At the HSE06 level, the Mg–Li complex (MgAl–LiAl) in AlN (charge 0, spin 3/2, about Cs symmetry, nucleus: N with 3 Al at 1.86 to 1.87 Å and 1 Li at 2.03 Å, 3.08 Å from the atom with the most spin) shows a net p spin on the atom (in its PAW sphere) of 0.141 electrons.

According to HSE06, Ca on Ga's site next to Sc on Ga's site in wurtzite GaN (P63mc) (charge 0, spin 1/2, about C1 symmetry, nucleus: N with 4 Ga at 1.92 to 1.96 Å, 2.88 Å from the atom with the most spin) has a net p spin on the atom (in its PAW sphere) of 0.045 electrons.

At the HSE06 level, the vacancy–Si complex (VN–SiB) in h-BN (P63/mmc) (at the measured lattice, charge +1, spin 1/2, about C2 symmetry, nucleus: N with 3 B at 1.42 to 1.47 Å, 1.42 Å from the atom with the most spin, mean of 2 alike) shows a net p spin on the atom (in its PAW sphere) of 0.003 electrons.

At the HSE06 level, Al on Hf's site next to interstitial Cu in monoclinic HfO2 (P21/c) (charge +3, spin 1/2, about C1 symmetry, nucleus: O with 1 Cu at 1.80 Å, 1 Al at 2.18 Å and 2 Hf at 2.23 to 2.36 Å, 2.61 Å from the atom with the most spin) shows a net p spin on the atom (in its PAW sphere) of 0.025 electrons.

According to HSE06, the Zn–Ca complex (ZnAl–CaAl) in alpha-Al2O3 (R-3c) (charge -1, spin 1/2, about C1 symmetry, nucleus: O with 2 Al at 1.84 to 1.90 Å, 1 Zn at 2.04 Å and 1 Ca at 2.12 Å, 2.2 Å from the atom with the most spin) has a net p spin on the atom (in its PAW sphere) of 0.366 electrons.

According to HSE06, the vacancy–F complex (VMg–FO) in MgO (charge +1, spin 1, about Cs symmetry, nucleus: O with 5 Mg at 2.04 to 2.08 Å, 3.04 Å from the atom with the most spin, mean of 2 alike) (remark: HSE06, which gave the structure, may spread the hole too far) has a net p spin on the atom (in its PAW sphere) of 0.100 electrons.

At the HSE06 level, a Rh-for-Zr substitution (RhZr) in m-O2Zr (charge +2, spin 3/2, about C1 symmetry, nucleus: O with 1 Rh at 1.91 Å and 2 Zr at 2.11 to 2.19 Å, 1.91 Å from the atom with the most spin, mean of 2 alike) (remark: a lower, rearranged state exists) shows a net p spin on the atom (in its PAW sphere) of 0.081 electrons.

At the HSE06 level, a Sr-for-Ga substitution (SrGa) in β-Ga2O3 (charge +2, spin 3/2, on the Ga site with 6 O at a mean 2.00 Å, about Cs symmetry, nucleus: O with 3 Ga at 1.92 to 2.07 Å, 5.18 Å from the atom with the most spin) (remark: a lower, rearranged state exists; a state with opposed spins is lower; the ground state is unsure) shows a net p spin on the atom (in its PAW sphere) of 0.370 electrons.

According to HSE06, the N–Ca complex (NO–CaY) in cubic O3Y2 (Ia-3) (charge +1, spin 1/2, on the Y site with 6 O at a mean 2.28 Å, about C1 symmetry, nucleus: N with 1 O at 1.39 Å, 1 Ca at 2.36 Å and 2 Y at 2.45 to 2.61 Å, part of the defect and with the most spin) has a net p spin on the atom (in its PAW sphere) of 0.457 electrons.

At the HSE06 level, the La–C complex (LaHf–CO) in HfO4Zr (Pc) (polar orthorhombic phase, Hf and Zr in alternate (001) planes, charge 0, spin 1/2, on the O site with 2 Hf and 2 Zr at a mean 2.19 Å, about C1 symmetry, nucleus: O with 2 Hf at 2.13 to 2.24 Å and 2 Zr at 2.17 to 2.41 Å, 2.55 Å from the atom with the most spin) (remark: this charge is never the stable one) shows a net p spin on the atom (in its PAW sphere) of 0.032 electrons.

At the HSE06 level, Pd on Ge's site in rutile GeO2 (P42/mnm) (charge -1, spin 1/2, about C2h symmetry, nucleus: O with 2 Ge at 1.84 to 1.87 Å and 1 Pd at 1.97 Å, 1.97 Å from the atom with the most spin, mean of 2 alike) shows a net p spin on the atom (in its PAW sphere) of 0.007 electrons.